{"compound": "MnFe3B4", "space_group": "Pm", "system": "-1% biaxial strain in the (001) plane", "method": "r2SCAN", "magnetization M [Bohr magnetons per atom]": 0.9}
{"compound": "D022 Pd3V", "method": "PBE", "remark": "not the ground state", "magnetization M [Bohr magnetons per atom]": 0.1}